1. KPb2O6I (space group Fm-3m, cubic): optB88-vdW (remark: doubtful) harmonic mean of the directional hole effective masses 2.588 m0
2. SrSnS3 (space group Pnma, orthorhombic), +4.5% uniaxial strain along [100]: PBE+D3(BJ) harmonic mean of the directional hole effective masses 0.848 m0, E_strain 6.752 meV/atom, uniaxial normal stress (compression negative) 1.948 GPa
3. HfNiGe (space group F-43m): PBEsol harmonic mean of the directional hole effective masses 0.531 m0, Voigt–Reuss–Hill shear modulus 91.00 GPa, Hill Young's modulus EH 229.3 GPa, elastic stiffness c11 275.2 GPa, elastic stiffness c12 101.6 GPa
4. 1T-HfSe2: PBE+D3(BJ) (remark: doubtful: the gap is so narrow that the bands may be inverted) harmonic mean of the directional hole effective masses 0.374 m0
5. Ge2N2O (space group Imm2, orthorhombic), +1.5% uniaxial strain along [010]: PBE+D3 harmonic mean of the directional hole effective masses 1.439 m0, E_strain 1.399 meV/atom, uniaxial normal stress (compression negative) 2.152 GPa
6. MgCu2O4 (space group I41/a, tetragonal), at 1.5 GPa: revPBE+D3(BJ) harmonic mean of the directional hole effective masses 2.863 m0
7. Bi2Te2Se, atomically thin sheet, +1.6% biaxial strain in its plane: PBEsol harmonic mean of the directional hole effective masses 0.574 m0, E_strain 3.698 meV/atom, avg. in-plane σ2D (tension > 0) 1.169 N/m
8. GaScInN3 (space group Imm2, orthorhombic): PBE harmonic mean of the directional hole effective masses 0.467 m0
9. gamma-Ge3N4 (space group Fd-3m, cubic): PBEsol (remark: doubtful) harmonic mean of the directional hole effective masses 0.930 m0
10. Ga2AlP3 (space group P3m1, trigonal), on the lattice of Ga2AlAs3: GLLB-SC harmonic mean of the directional hole effective masses 0.239 m0
11. B4SbP3 (space group P-43m, cubic), +1% biaxial strain in the (110) plane: GFN1-xTB (tight binding) harmonic mean of the directional hole effective masses 0.201 m0, E_strain 2.775 meV/atom, average in-plane stress (σxx + σyy)/2 (tensile > 0) 3.365 GPa
12. Zr2S3Se (space group P3m1): PBE harmonic mean of the directional hole effective masses 0.293 m0
13. ZnSiO3 (space group C2/m), +3% uniaxial strain along [010], other dimensions held: LDA (remark: doubtful) harmonic mean of the directional hole effective masses 1.780 m0
14. LiAlSbNbO6 (space group Pm, monoclinic): r2SCAN (remark: doubtful) harmonic mean of the directional hole effective masses 2.048 m0
15. Ga5AlN6 (space group Pm, monoclinic): PBEsol harmonic mean of the directional hole effective masses 0.413 m0
16. Ga4AlN5 (space group I-4m2, tetragonal), +1.5% biaxial strain in the (100) plane: PBEsol harmonic mean of the directional hole effective masses 0.414 m0, E_strain 6.296 meV/atom, average in-plane stress (σxx + σyy)/2 (tensile > 0) 5.871 GPa
17. MgSeO4 (space group Cmcm, orthorhombic), on the lattice of MgSO4: PBEsol harmonic mean of the directional hole effective masses 1.675 m0
18. Ga3PO7 (space group R3m, rhombohedral), +1% biaxial strain in the (0001) plane: PBE harmonic mean of the directional hole effective masses 3.175 m0
19. WMo3Te8 (space group Imm2, orthorhombic), -3.6% biaxial strain in the (001) plane: rev-vdW-DF2 (remark: doubtful) harmonic mean of the directional hole effective masses 0.601 m0, E_strain 23.00 meV/atom
20. Pb2HgSeTe2 (space group P3m1, trigonal): PBEsol harmonic mean of the directional hole effective masses 0.175 m0
21. Pb2ZrHfO6 (space group Pmm2, orthorhombic), -2% biaxial strain in the (001) plane: rSCAN (remark: doubtful) harmonic mean of the directional hole effective masses 0.558 m0
22. MgCdZn2O4 (space group Pmm2), -3% biaxial strain in the (100) plane: RPBE harmonic mean of the directional hole effective masses 0.674 m0
23. Sr2ZrHfO6 (space group I4/m, tetragonal): PBEsol (remark: doubtful) harmonic mean of the directional hole effective masses 2.468 m0
24. α-TeO2 (space group P41212): WC harmonic mean of the directional hole effective masses 2.063 m0